SnSSe/SnSe2 heterobilayer (SnSSe on top, ordered S-Sn-Se from the bottom) at the midpoint between the AbC AcB and AbC BaC stackings, site order bottom to top, uppercase = anion, coherently strained layers | HSE06-D3(BJ) on r²SCAN+rVV10 geometries (remark: not checked against measurements) | electrostatic potential step (vacuum above minus below): 283.2 mV
bilayer of H-WSTe (S-W-Te from the bottom) on H-WSTe (Te-W-S from the bottom) in AbA BcB stacking, stacking notation starts at the bottom, capitals mark anions | rev-vdW-DF2 (remark: not checked against measurements) | electrostatic potential step (vacuum above minus below): -86.6 mV | interlayer shear mode of rigid layers: 15.7 cm-1 | interlayer breathing mode of rigid layers: 27.2 cm-1 | splitting of the top two valence bands at K: 88 meV | mean electrostatic potential at the upper layer's atoms minus the lower's: -86.5 mV
SnSSe/ZrSe2 heterobilayer (SnSSe on top, ordered S-Sn-Se from the bottom) at the midpoint between the AbC AcB and AbC BaC stackings, site order bottom to top, uppercase = anion, coherently strained layers | rev-vdW-DF2 (remark: not checked against measurements; rough, as the gap is nearly or fully closed) | electrostatic potential step (vacuum above minus below): 274.9 mV
antiparallel, AbC CbA-stacked bilayer with MgBr2 over SnSe2, site order bottom to top, uppercase = anion, coherently strained layers | HSE06-D3(BJ) on r²SCAN+rVV10 geometries (remark: not checked against measurements) | electrostatic potential step (vacuum above minus below): 41.4 mV